Computed values

formula	symmetry	system	functional	remark	result	lab value
magnesium osmium oxide (MgOs2O6)	C2/m	-	DFT-HSE06	-	computed direct gap E_g^dir 1.73 eV	-
lead zirconium oxide (Pb3ZrO5)	P2_1/c	-	r²SCAN+rVV10	-	formation energy -2.06 eV atom⁻¹	-
indium tantalum oxide (In2Ta2O5)	Immm	-	DFT-r2SCAN	-	crystal density 6.84 g/cm^3; energy above the lowest-energy combination of other phases 238 meV per atom; cohesive energy 6.05 eV atom⁻¹; density of states at the Fermi level 0.28 per eV per atom	-
ordered FeGe0.75Si0.25	R3	-	DFT-r2SCAN	-	volume per atom 12.3 A^3/atom	-
aluminum vanadium oxide (AlVO3)	R3c	-	r²SCAN+U	-	largest local moment 1.56 Bohr magnetons; magnetization 0.50 T; energy change from FM to the most stable non-FM ordering 8.1 meV per magnetic atom	-
CaBeC2O6	C2	-	G0W0@r²SCAN	-	computed minimum direct gap minus fundamental gap from G0W0, excluding exciton binding 0.18 eV	-
cobalt nickel carbide (Co3Ni3C)	P-3m1	-	DFT-r2SCAN	the magnetic order is undecided	net spin moment 1.11 μB/atom	-
orthorhombic TcSrO3	-	(100)-oriented surface	DFT-r2SCAN	-	surface energy σ 1.56 J/m2	-
bismuth technetium oxide (Bi2Tc2O7)	Fd-3m	-	r²SCAN+rVV10	-	crystal density 8.54 g/cm^3; energy above the lowest-energy combination of other phases -22 meV per atom; cohesive energy 5.06 eV atom⁻¹	-
Li2FeP4O12	Pc	-	DFT-HSE06	the magnetic order is undecided	net spin moment 0.00 μB/atom	-
yttrium nickel cobalt oxide (YNiCoO4)	P2_1/m	-	r²SCAN+U	-	formation energy -2.15 eV atom⁻¹	-
bismuth aluminum oxide (BiAlO3)	Cm	wavelength: 532	HSE06 with independent particles, at long wavelengths	-	HSE06 independent-particle refractive index in the long-wavelength limit 2.20; static-limit birefringence Δn(0) at the HSE06 independent-particle level 0.147	-
NiAs-type MgTe	P63/mmc	-	an optimally tuned hybrid (PBE-based)	-	short-range HFX fraction α_SR (tuned) 33.1 %; Wannier spread Ω of the orbital used for tuning 3.19 Å²	-
BiLiPo2	R-3m	start: HSE06	G0W0@HSE06 with spin-orbit coupling	-	classification margin from one-shot GW 0.24 eV	-
Sr3Au2O4	P-3m1	-	DFT-r2SCAN	-	crystal density 6.35 g/cm^3; energy above the lowest-energy combination of other phases 146 meV per atom; cohesive energy 4.58 eV atom⁻¹	-
InAlB2O6	R-3	-	DFT-r2SCAN	-	computed band gap E_g 4.83 eV	-
magnesium vanadium oxide (Mg5VO6)	P-3m1	-	r²SCAN+U	-	computed band gap E_g 2.46 eV	-
cubic Cs3Sb	-	-	r²SCAN+rVV10	-	computed band gap E_g 1.33 eV	band gap = 1.6 eV (DO3)
Ag3Sn5Bi2	P-3m1	-	r²SCAN+rVV10	-	volume per atom 29.6 A^3/atom	-
InSbSiSe5	P21/c	-	r²SCAN+rVV10	-	formation energy -0.48 eV atom⁻¹	-
CuIrO2	Pmmm	-	DFT-r2SCAN	-	formation energy -0.60 eV atom⁻¹	-
cesium nickel fluoride (Cs2NiF6)	Fm-3m	-	r²SCAN+U	-	volume per atom 19.5 A^3/atom	-
Lu2RuO5	C2/m	-	DFT-HSE06	-	computed band gap E_g 1.99 eV	-
BBi	P-3m1	-	r²SCAN+rVV10	-	volume per atom 21.9 A^3/atom	-
potassium sodium titanium telluride (KNaTi2Te4)	P-3m1	(10-13)-oriented surface	DFT-r2SCAN	-	surface energy σ 0.28 J/m2	-
AlPO4	P4/m	-	DFT-r2SCAN	-	crystal density 3.48 g/cm^3; energy above the lowest-energy combination of other phases 371 meV per atom; cohesive energy 5.55 eV atom⁻¹	AlPO4 (trigonal, P3121): density = 2.56 g/cm³ (single crystal, 298 K)
iron titanium tin oxide (FeTiSnO6)	P-31c	-	r²SCAN+U+rVV10	-	net spin moment 0.11 μB/atom	-
lithium beryllium titanium fluoride (LiBeTiF7)	P2_13	-	r²SCAN+U	-	bulk modulus B_0 25 GPa	-
lutetium niobium oxide (LuNbO3)	P6_3/mcm	-	DFT-r2SCAN	-	volume per atom 12.9 A^3/atom	-
Pd3FeHfSc3Sb4	R3m	-	r²SCAN+rVV10	-	G 57 GPa; Young's modulus of elasticity 147 GPa	-
W2B	I41/amd	-	DFT-r2SCAN	-	crystal density 17.12 g/cm^3; energy above the lowest-energy combination of other phases 28 meV per atom; cohesive energy 7.61 eV atom⁻¹; density of states at the Fermi level 0.40 per eV per atom	W2B (I4/mcm): density = 17.13 g/cm³ (X-ray density)
ScTa3 intermetallic	P4/nmm	-	DFT-r2SCAN	-	volume per atom 19.7 A^3/atom	-